orthorhombic TaTiSiGe (space group Pmm2, #25) by DFT (PBEsol) → volume 15 Å³/atom
rhombohedral Ga6InSb7 (space group R3m, #160), -2% uniaxial deformation along [11-20] by DFT (PBE) → volume 31 Å³/atom
rhombohedral Al2GaScO6 (space group R3, #146) by DFT (PBEsol) → volume 10 Å³/atom
hexagonal SnMnNd (space group P6_3mc, #186) by DFT (PBE) → volume 24 Å³/atom